## YCuGa2Al in #119
DFT-r2SCAN results
yttrium 4d density of states at the Fermi energy per eV per yttrium atom: 0.39
copper 3d density of states at the Fermi energy per eV per copper atom: 0.061
gallium 4s density of states at the Fermi energy per eV per gallium atom: 0.010
gallium 4p density of states at the Fermi energy per eV per gallium atom: 0.15
aluminum 3p density of states at the Fermi energy per eV per aluminum atom: 0.10

## Fe2NiPt8 in #12
DFT-r2SCAN results
iron 3d density of states at the Fermi energy per eV per iron atom: 0.57
nickel 3d density of states at the Fermi energy per eV per nickel atom: 0.82
platinum 5d density of states at the Fermi energy per eV per platinum atom: 0.63

## CsV2Br6 in C2/m
r2SCAN+U+rVV10 results
vanadium 3d density of states at the Fermi energy per eV per vanadium atom: 1.50
bromine 4p density of states at the Fermi energy per eV per bromine atom: 0.11

## NbWMo2B4 in #38
DFT-r2SCAN results
niobium 4d density of states at the Fermi energy per eV per niobium atom: 0.50
tungsten 5d density of states at the Fermi energy per eV per tungsten atom: 0.68
molybdenum 4d density of states at the Fermi energy per eV per molybdenum atom: 0.70
boron 2p density of states at the Fermi energy per eV per boron atom: 0.086

## CsNi2F6 in #227
r2SCAN+U results
nickel 3d density of states at the Fermi energy per eV per nickel atom: 0.31
fluorine 2p density of states at the Fermi energy per eV per fluorine atom: 0.13

## Ti2MnNiPt2Al2 in #115
DFT-r2SCAN results
titanium 3d density of states at the Fermi energy per eV per titanium atom: 0.58
manganese 3d density of states at the Fermi energy per eV per manganese atom: 0.27
nickel 3d density of states at the Fermi energy per eV per nickel atom: 0.71
platinum 5d density of states at the Fermi energy per eV per platinum atom: 0.24
aluminum 3p density of states at the Fermi energy per eV per aluminum atom: 0.19

## Ca3Cu9Ga2 in #71
DFT-r2SCAN results
calcium 3d density of states at the Fermi energy per eV per calcium atom: 0.35
copper 3d density of states at the Fermi energy per eV per copper atom: 0.10
gallium 4s density of states at the Fermi energy per eV per gallium atom: 0.050
gallium 4p density of states at the Fermi energy per eV per gallium atom: 0.80

## BaTa4S8 in #2
r2SCAN+rVV10 results
barium 5d density of states at the Fermi energy per eV per barium atom: 0.097
tantalum 5d density of states at the Fermi energy per eV per tantalum atom: 0.89
sulfur 3p density of states at the Fermi energy per eV per sulfur atom: 0.12

## Ta2Cr2CoNi in #38
DFT-r2SCAN results
tantalum 5d density of states at the Fermi energy per eV per tantalum atom: 0.92
chromium 3d density of states at the Fermi energy per eV per chromium atom: 0.89
cobalt 3d density of states at the Fermi energy per eV per cobalt atom: 0.77
nickel 3d density of states at the Fermi energy per eV per nickel atom: 0.83

## Ag2ZrIn in #99
DFT-r2SCAN results
silver 4d density of states at the Fermi energy per eV per silver atom: 0.061
zirconium 4d density of states at the Fermi energy per eV per zirconium atom: 1.46
indium 5s density of states at the Fermi energy per eV per indium atom: 0.034
indium 5p density of states at the Fermi energy per eV per indium atom: 0.26

## La2IrPdAs2O2 in P-4m2
DFT-r2SCAN results
lanthanum 5d density of states at the Fermi energy per eV per lanthanum atom: 0.18
lanthanum 4f density of states at the Fermi energy per eV per lanthanum atom: 0.056
iridium 5d density of states at the Fermi energy per eV per iridium atom: 1.15
palladium 4d density of states at the Fermi energy per eV per palladium atom: 0.52
arsenic 4s density of states at the Fermi energy per eV per arsenic atom: 0.010
arsenic 4p density of states at the Fermi energy per eV per arsenic atom: 0.53

## CuNiSe2 in Pc
DFT-r2SCAN results
copper 3d density of states at the Fermi energy per eV per copper atom: 0.23
nickel 3d density of states at the Fermi energy per eV per nickel atom: 0.74
selenium 4p density of states at the Fermi energy per eV per selenium atom: 0.43